When Cl4Po3Te (space group Cm) is calculated with optPBE-vdW, the formation energy is -0.54 eV per atom.